DFT results

With r2SCAN+rVV10, we obtain for H2O adsorbed on fluorinated α-Al2O3(0001), with 5.1 terminal F and 5.1 bridging F per nm² (coverage 0.73 per nm², intact) (remark: not checked against measurements; a bond of the surface opens) a binding energy to the surface (negative if bound) of -1.46 eV. Calculations on the reaction Si-O + HF → Si-F + H-O of one molecule with one Si-O bond in borophosphosilicate glass (BPSG) with 3 B and 2 P atoms per 14 Si atoms (Si$_{28}$B$_6$P$_4$O$_{75}$ cell) (with the unreacted molecule near a typical 1.62 Å bond between the Si to be attacked (4 O neighbors) and the leaving O (2 Si neighbors, bond angle 143°)) with r2SCAN+rVV10 (remark: the glass is a bond-switching model) yield a Si–O distance for the scissile bond (attacked to departing atom) of 1.61 angstrom, a Si···F separation of the attacked centre and the guest molecule's F of 2.89 angstrom, a separation of the migrating hydrogen from the molecule-derived fluorine of 0.95 angstrom and an O(leaving)–H(transferred) distance of 2.97 angstrom. Calculations on the gas-phase dissociative electron attachment e⁻ + WCl5(OEt) → WCl5⁻ + OEt with ωB97M-V//ωB97X-D3(BJ) (remark: not checked against measurements; far from the other functionals; a structure keeps a stray imaginary mode) yield a thermochemical threshold E$_{th}$(0 K) of -0.99 eV. Calculations on an O atom (bonded to 2 In and 2 Zn; 3.73 Å from the defect) at an O vacancy (charge +2; the missing O was bonded to 1 In and 3 Zn; nearest metals Zn at 1.8 Å, Zn at 2.4 Å, Zn at 2.5 Å, Zn at 2.9 Å and In at 3.2 Å) in amorphous In-Ga-Zn oxide (In:Ga:Zn = 5:1:6) with LAK on r2SCAN geometries (remark: such values missed their lab check; a learned potential made the glass) yield a ¹⁷O C_Q of -2.25 MHz. With B2GP-PLYP-D3(BJ)//ωB97X-D3(BJ), we obtain for the gas-phase electron-impact dissociative ionization PH(OH) + e⁻ → H⁺ + P(OH) + 2e⁻ (remark: not checked against measurements) a thermochemical threshold E$_{th}$(0 K) of 16.60 eV. Calculations on a Fe interstitial in α-quartz SiO$_2$ (charge +1, spin 3/2, about C2 symmetry, nucleus: Si with 4 O at 1.59 to 1.65 Å, 2.73 Å from the atom with the most spin) with hybrid DFT (HSE06) (remark: the isotropic part lacks core polarization) yield a weakest principal silicon-29 hyperfine coupling of 0.21 MHz, a middle principal silicon-29 HFC value by magnitude of 2.37 MHz and a ²⁹Si HF tensor principal value A$_{ii}$ (largest in magnitude) of 2.45 MHz. With r2SCAN + T-matrix and Boltzmann transport, we obtain for a vanadium-for-In substitution in c-In$_2$O$_3$ (1 × 10²⁰ cm⁻³ defects in the +2 charge state on C2 indium sites, excluding phonon scattering by free carriers) (remark: this method missed its lab check on dopants that give free carriers; the defect's scattering is probably a little low) a κ$_L$ at 200 K of 17.8 W/mK, a κ$_L$ at 400 K of 8.50 W/mK and a κ$_L$ at 600 K of 5.84 W/mK. With RPBE ΔSCF on r2SCAN+rVV10 geometries, we obtain for a C atom (bonded to 3 H and C; one of 6 alike) of gaseous tris(diethylamido)aluminium (Al(NEt2)3) (in the isolated-molecule limit) (remark: its lab check passed, but lacked some of these elements) a C 1s XPS binding energy on the vacuum scale with single-line experimental calibration of 290.04 eV and an E$_B$(C 1s) − E$_B$(C 1s of C bonded to 4 H in gas-phase CH$_4$) of -0.80 eV. Calculations on the MoF$_6$* + H* → MoF$_5$* + HF* step on the (111) surface of Mo with RPBE//rev-vdW-DF2 (remark: this method puts whole depositions too far uphill) yield a surface reaction energy ΔE, each adsorbate in its own cell of -0.18 eV. Calculations on the reaction [C2H3O2]* + HfCp2Cl2 → Cl* + [C2H3O2]Hf(C5H5)2Cl (HfCp2Cl2 = dichlorobis(cyclopentadienyl)hafnium) at a full inhibitor layer of acetic acid (bound by AcOH + NH2* → C2H3O2* + NH3; 4.3 per nm²), less one molecule per cell, on a-Si$_3$N$_4$ with an areal density of 4.3 per nm² for NH$_2$ and 4.3 per nm² for NH (lateral cell area 1.16 nm², under 10 Pa of gas) with transition-state theory on optB88-vdW//r2SCAN+rVV10 (remark: not checked against measurements; its edge-sharing tetrahedra may be unusually reactive; one patch of a glass that a learned potential made; the slab has a lower form; with estimated vibrations) yield a log10 of net reaction events per site per second at 150 °C, disregarding competing reactions of -18.5, a log10 of net reaction events per site per second at 250 °C, disregarding competing reactions of -15.2 and a log10 of net reaction events per site per second at 350 °C, disregarding competing reactions of -13.1. With RPBE//rev-vdW-DF2, we obtain for *SiCl$_3$CH$_3$ → *SiCl$_2$CH$_3$ + *Cl on NbSi$_2$(10$\bar{1}$2) (Si-terminated) (remark: not checked against measurements) a surface reaction energy ΔE, each adsorbate in its own cell of -0.38 eV. With r2SCAN+rVV10, we obtain for the etch step *CoCl + *Cl → CoCl2(g) (the Co is an adatom, and takes Cl from the terrace) on Co(0001) with 1.2×10¹⁴ Cl/cm² on its terrace (A = 0.84 nm² per surface cell) (remark: not checked against measurements) an E$_{rxn}$ to the adsorbed product state of 0.10 eV.